Simulation summary

With ωB97M-V/SMD//B3LYP-D4, we obtain for the aqueous cleavage of the Si-N bond of SiH-NH at a corner of the cage Si4(NH)6, whose other corners bear H (a cluster model of silicon nitride) by water (associative route in pure H₂O, 3 explicit waters in addition to the reactants) (remark: this method missed its lab check) an electronic energy of the reactant complex relative to the separated reactants of -38.5 kJ/mol, an electronic energy of the first transition state relative to the separated reactants (Si-O forms and H transfer) of 30.2 kJ/mol, an electronic energy of the intermediate relative to the separated reactants (adduct) of -21.1 kJ/mol, an electronic energy of the second transition state relative to the separated reactants (Si-N breaks) of -20.9 kJ/mol and an electronic energy of the product complex relative to the separated reactants of -139.0 kJ/mol.

With DD-PBE0 on r²SCAN+rVV10 geometries, we obtain for a (001) superlattice of rock-salt SrO and BaO (3 and 1 cation planes in turn, stress-free, space group P4/mmm) (remark: not checked against measurements) a theoretical band gap of 4.39 eV.

Calculations on one Ne atom in amorphous carbon hydrogenated to 36 at.% H (model composition C96H54) (lowest-energy interstitial site of one cell, centre 2.71 Å from the nearest pristine host atom, shortest contact with the host Ne···H 2.72 Å) with r²SCAN+rVV10 (remark: not checked against measurements; the glass is a bond-switching model) yield a solution energy (from the free gas, negative if bound) of -0.14 eV and a zero-point correction to the solution energy of 0.01 eV.

Calculations on the gas-phase dissociative electron attachment e⁻ + SiCl3(SH) → SiCl2(SH)⁻ + Cl with r²SCAN-D4//ωB97X-D3(BJ) (remark: not checked against measurements) yield a thermochemical threshold energy at 0 K of 2.04 eV.

With PBE0-D3(BJ)/SMD//B3LYP-D4, we obtain for the reaction of PO(OH)2-OSi(OH)3 (phosphosilicate glass model cluster) with HF2⁻ in water to break the P–O bond (3 additional explicit H₂O, etchant at 1 mol L⁻¹, associative reaction path) (remark: this method missed its lab check) a Gibbs energy of the reactant complex relative to the separated reactants (25 °C) of -36.6 kJ/mol, a Gibbs energy of the first transition state relative to the separated reactants (P-F forms and H transfer, 25 °C) of 76.5 kJ/mol, a Gibbs energy of the intermediate relative to the separated reactants (adduct, 25 °C) of 57.9 kJ/mol, a Gibbs energy of the second transition state relative to the separated reactants (P-O breaks and 3 H transfers, 25 °C) of 78.2 kJ/mol and a Gibbs energy of the product complex relative to the separated reactants (25 °C) of -29.2 kJ/mol.

Calculations on an In atom (bonded to 5 O and 1 H; to 5 O without the defect; 2.02 Å from the defect) at interstitial H (charge -1; as H on metal; nearest metals In at 1.8 Å, In at 2.0 Å, Ga at 3.0 Å, Ga at 3.0 Å and In at 3.1 Å) in amorphous InGaZnO4 with LAK on r²SCAN geometries (remark: such values missed their lab check, which had only other elements; a learned potential made the glass; usually not the lowest form at this charge; includes a lasting rearrangement of the glass) yield a quadrupole coupling C_Q of ¹¹⁵In of -192 MHz.

Calculations on the reaction H(g) → H(surface) on initially bare AlN(10-10), after adsorbing 19.4 H per nm² (0.93 nm² cell) with r²SCAN+rVV10 (remark: not checked against measurements; a rebuilt layer, which a real surface needn't reach) yield a mean reaction energy (from zero up to this coverage) of -2.73 eV.

Calculations on an adlayer of NH on Si-terminated NiSi2(111) (1.15 nm² cell) with r²SCAN+rVV10//rev-vdW-DF2 (remark: not checked against measurements) yield a mean formation energy per adsorbate (0.9 per nm², against NH3(g) and H2(g)) of 0.58 eV.

Calculations on NEt3 adsorbed on amorphous SiO2 with 4.1 Si-CH3 per nm² (coverage 0.69 per nm², intact) with HSE06-D3//r²SCAN+rVV10 (remark: not checked against measurements; one small patch, and a learned potential made the glass) yield an adsorption energy (negative if bound) of -0.72 eV.

With r²SCAN with HSE06 band edges, we obtain for titanium-site zirconium in cubic strontium titanate (Pm-3m, No. 221) an only stable charge of 0.00 e.

With r²SCAN+rVV10//rev-vdW-DF2, we obtain for a layer of CN adsorbed on the (001) face of beta-Mo2N terminated by both molybdenum and nitrogen (supercell area of 1.08 nm²) (remark: not checked against measurements; the surface itself rearranges) a mean formation energy per adsorbate (10.2 per nm², against CH4(g), NH3(g) and H2(g)) of 2.63 eV, a mean formation energy per adsorbate (11.1 per nm², against CH4(g), NH3(g) and H2(g)) of 2.80 eV and a mean formation energy per adsorbate (13.0 per nm², against CH4(g), NH3(g) and H2(g)) of 3.06 eV.

With ωB97X-D3(BJ), we obtain for gaseous MoF2Cl4⁺ (doublet, cation of: tetrachlorodifluoromolybdenum) a lowest Hirshfeld spin population on one Cl atom of 0.00 and a highest Hirshfeld spin population on one Cl atom of 0.50.

With transition-state theory on r²SCAN+rVV10, we obtain for MoO2Cl2 adsorbed on a full inhibitor layer of trimethoxy(propyl)silane (bound by Si(nPr)(OMe)3 → SiC5H13O2* + CH3O*; 1.3 per nm²), less one molecule per cell, on clean C54-TiSi2(001) surface (surface cell area 1.57 nm²) (remark: not checked against measurements; the slab has a lower form; with estimated vibrations) a Arrhenius activation energy of molecular desorption (400 °C) of 4.95 eV, a log10 of the prefactor of molecular desorption in s⁻¹ (400 °C) of 17.9, a log10 of the rate constant of molecular desorption in s⁻¹ (250 °C) of -29.9, a log10 of the rate constant of molecular desorption in s⁻¹ (400 °C) of -19.2 and a log10 of the rate constant of molecular desorption in s⁻¹ (550 °C) of -12.4.

With r²SCAN+rVV10//PBE0-D3(BJ), we obtain for the gas-phase reaction vtms → Si(CH2)(CH3)2 + C2H4 (vtms: vinyltrimethylsilane, SiC5H12) (remark: the same calculation in ωB97M-V missed its lab check on main-group barriers) an activation enthalpy at 298 K (one step) of 333.5 kJ/mol.

With PBE0-D3(BJ)/SMD//B3LYP-D4, we obtain for H3O⁺-assisted cleavage of the Mo–O bond by HF in water for the MoO2(OH)-OMoO2OH cluster model of MoO3 (via initial addition of the incoming ligand to the metal, 1 M etchant as a preformed complex, 3 added explicit waters) (remark: this method missed its lab check; the change with temperature is unreliable; rough, as its top isn't a saddle; B3LYP-D4 and ωB97M-V disagree, so the saddle may be misplaced; the metal has fewer neighbors than in many solids, so may react far more easily than its film; the metal may hold too few waters; ωB97M-V's barriers on metals are below measured ones; forms with a further bridge, which can be much lower, were left out) a log10 of the Eyring rate per bond in s⁻¹ (80 °C, 1 mol/L of preassociated etchant) of 6.1.

Calculations on [Ru(CH3N5)(OH)(H2O)4]2+ in water (octahedral, doublet, ligand bound by 1 ring N, protonated at ring N; ligand, in any protonation state: 5-aminotetrazolate) with ωB97M-V/SMD//B3LYP-D4 with 12 explicit outer waters yield a total intrinsic atomic orbital charge on the outer waters of 0.58 e.

With r²SCAN with semicore states, we obtain for a Zn atom (bonded to 4 O at 1.92 to 2.14 Å) in amorphous mixed oxide of indium, gallium and zinc in the atomic proportions 1:1:4 (defect-free quenched configuration #3) (remark: such values missed their lab check; a learned potential made the glass) a quadrupole coupling C_Q of ⁶⁷Zn of -23.2 MHz.

Calculations on a Ga atom (with a share of the trapped electrons; neighbours O at 1.89, 2.01 and 2.06 Å; nearest metal Ga at 2.63 Å; 1.43 Å from the defect) at an O vacancy (charge 0; the missing O was bonded to 2 Ga and 1 Zn; nearest metals Ga at 1.4 Å, Ga at 1.5 Å, Zn at 2.1 Å, Ga at 2.8 Å and Ga at 3.7 Å) in amorphous mixed oxide of indium, gallium and zinc in the atomic proportions 2:1:1 with HSE06 ΔSCF on r²SCAN geometries (remark: not checked against measurements; a learned potential made the glass) yield a core-level Ga 2p binding-energy shift (relative to its element's mean in the defect-free film) of -0.09 eV.

With DD-r²SCAN + one-dimensional multiphonon theory with HSE06 coupling, we obtain for Au on Hf's site in monoclinic HfO2 (P21/c) (net spin 0 μB at charge -1 and 1 μB at charge -2) (remark: other routes probably dominate; depends on where the coupling is taken; such values missed their lab check badly, and real capture can be far faster) a direct multiphonon capture cross-section at 300 K (electron capture at charge -1) of 2.1e-22 cm².

With r2SCAN, we obtain for one extra H2O molecule (intact or dissociated into two OH groups) in amorphous In-Ga-Zn-O (In:Ga:Zn = 1:4:1) (at a site beside a void where it rests at charge 0 as a whole molecule, with O bonded to In at 2.24 Å, Fermi level at the conduction band minimum, against water vapour) (remark: a learned potential made the glass; not checked against measurements, and a related check on crystals missed; without dispersion; one site in one model) a formation energy (charge 0) of -0.57 eV.

Calculations on an N atom (bonded to 1 N at 1.55 Å and 2 Si at 1.69 to 1.78 Å; 0.0 Å from the defect's centre; 5.3 Å into the amorphous Si3N4 from the interface) at an N dangling bond (backed by two Si) (charge +1; 5.3 Å into the amorphous Si3N4 from the interface) in a stack of SiO2 on Si3N4 (model 2) with PBEsol ΔSCF on HSE06 geometries (remark: atoms' shifts narrowly missed their lab check; one small model of the interface) yield a core-level N 1s binding-energy shift (relative to the same atom without the defect) of 1.91 eV, an initial-state part of the N 1s shift (relative to the same atom without the defect) of 2.58 eV and a final-state (screening) part of the N 1s shift (relative to the same atom without the defect) of -0.67 eV.

Calculations on the reaction Al(dmap)Cl* → AlCl* + dmap* on Al-terminated θ-CuAl2(001) (dmap: 1-dimethylamino-2-propoxide) with RPBE//rev-vdW-DF2 (remark: DFT didn't follow the whole path) yield an activation barrier from the adsorbed reactant of 1.42 eV.

With harmonic transition-state theory on r²SCAN+rVV10//rev-vdW-DF2, we obtain for MoOBr* dissociation to MoO* + Br* at the (111) surface of molybdenum (remark: the same calculation in rev-vdW-DF2 missed its lab check on barriers) a log10 of the forward rate constant in s⁻¹ (200 °C) of 9.1, a log10 of the forward rate constant in s⁻¹ (300 °C) of 9.8, a log10 of the forward rate constant in s⁻¹ (400 °C) of 10.3 and a log10 of the backward rate constant in s⁻¹ (300 °C, per site at unit coverages) of 8.6.

Calculations on the initial uptake of bis(ethylcyclopentadienyl)ruthenium after the inhibitor aniline (100 Pa; a full layer wherever it stays) on wurtzite CoO(0001) with 5.7 bridging OH per nm² (a model of cobalt's native oxide) versus methylated amorphous SiO2 (a model of SiOCH), with 2.8 Si-CH3 and 1.4 OH per nm² (precursor at 10 Pa) with transition-state theory on optB88-vdW//r²SCAN+rVV10 (no better than guessing on published processes) (remark: r2SCAN+rVV10 missed its lab check on sticking probabilities; first steps on ideal surfaces, not a film's selectivity; one patch of a glass that a learned potential made; the limits are for a further step that takes 1 s or no time; the slab may have a lower form; this approach missed its lab check on selectivity; this method nearly closes the oxide's gap; uptake on SiOCH is rough; uptake on oxidised Co is rough) yield a lower limit of log10 of the uptake rate on oxidised Co over that on SiOCH (150 °C) of -5.7 and a upper limit of log10 of the uptake rate on oxidised Co over that on SiOCH (150 °C) of 4.3.

With DD-PBE0 on HSE06 geometries, we obtain for a sulfur-vacancy complex in silicon-I (charge +1, spin 1/2, about Cs symmetry, nucleus: Si with 4 Si at 2.35 to 2.36 Å, 5.92 Å from the atom with the most spin, mean of 2 alike) (remark: the isotropic part lacks core polarization) an isotropic ²⁹Si hyperfine coupling a of -11.1 MHz and an axial ²⁹Si hyperfine coupling b (A∥ = a + 2b) of -2.05 MHz.

Calculations on an unsupported 8-cation-layer (011) slab cleaved from ferroelectric o-ZrO2 (Pca21) (polar axis ∥ c, double-sided H2O adsorption at 1 per 38 Å² per face) with PBEsol on r²SCAN+rVV10 geometries (remark: not checked against measurements; includes the effect of the field from its faces' net charge; it may have no barrier to the lower form; only metastable) yield an excess energy per surface area (mean of both faces, relative to the crystal and free H2O at 0 K) of 0.844 J/m² and an energy relative to the bulk monoclinic (P21/c) phase and free H2O at 0 K of 301.4 meV per cation.

Calculations on an O atom (in C6H5CoO; bonded to C, and to Ir of the surface) of reacted CoCp(CO)2 (split into C6H5CoO (on Ir) and CO (on Ir)) on Ir(111), with a quarter layer of O in fcc hollows (2×2) (coverage 0.98 per nm²) with PBEsol ΔSCF on r²SCAN+rVV10 geometries (remark: its lab check passed, but had no case like this; other products may be lower) yield a core-level O 1s binding energy (from the Fermi level, calibrated to one measured line) of 531.18 eV.

Calculations on polar orthorhombic (Pca21) Hf0.5Zr0.5O2 with Ba on 6.25% of the cation sites and compensating vacancies on 3.12% of the O sites (stress-free, one quasi-random Hf15Zr15Ba2O62 cell, uniform polarization reversal with oxygen crossing the cation planes, through Pbcm) with r²SCAN+rVV10 yield a volume per cation site (at the transition state) of 33.63 Å³ and a theoretical band gap (at the transition state) of 4.08 eV.

With r²SCAN+rVV10, we obtain for the etch step (*Ge)(*GeH)(*Si)SiH + HF(g) + H2O(g) → (*Ge)(*GeH)(*Si)SiF + H2(g) + H2O(g) (HF replacing H, with H2O as the proton's relay) on Si0.5Ge0.5(100)-(2×1), with one H on each dimer atom (at a site where one Si atom starts bonded to H at 1.49, Si at 2.36, Ge at 2.40, Ge at 2.45 Å, 1.22 nm² cell) (remark: one random arrangement of the alloy) a zero-point correction to the activation barrier (from the adsorbed state) of -0.07 eV, a zero-point correction to the transition-state energy (relative to the separated reactants) of 0.10 eV, a zero-point correction to the co-adsorption energy of both molecules before reaction of 0.17 eV and a zero-point correction to the reaction energy (from the separated reactants to the separated products) of -0.12 eV.

With r²SCAN ΔSCF, we obtain for hafnium-site yttrium in hafnon (hafnium silicate) (charge -1, atom: Si with 4 O at 1.61 to 1.63 Å, 3.0 Å from the defect) (remark: such values missed their lab check; the frozen core may make Si's shifts 10 to 20% too large) a core-level Si 2p binding-energy shift (relative to the perfect crystal) of -0.47 eV, an initial-state part of the Si 2p shift (relative to the perfect crystal) of -0.48 eV and a final-state (screening) part of the Si 2p shift (relative to the perfect crystal) of 0.01 eV.

With LC-ωPBE-D3(BJ)/SMD//B3LYP-D4 with no outer waters, we obtain for the aqueous conversion of [Cu(C5H7NO4)(H2O)]⁻ (distorted T-shaped, singlet, ligand bound by 1 amine N and 1 carboxyl O) to [Cu(C5H7NO4)(H2O)3]⁻ (tetrahedral, singlet, ligand bound by 1 amine N) (balanced by liquid water; ligand, in any protonation state: L-glutamate) (remark: not checked against measurements) a standard Gibbs energy change at 25 °C of 30.8 kJ/mol.

Calculations on EtCpH on Rh(211) (EtCpH: 1-ethylcyclopentadiene) with detailed balance with unit sticking on rev-vdW-DF2 (remark: this method missed its lab check on binding energies) yield a log10 of the desorption rate constant in s⁻¹ (200 °C) of -12.5, a log10 of the desorption rate constant in s⁻¹ (300 °C) of -7.1 and a log10 of the desorption rate constant in s⁻¹ (400 °C) of -3.3.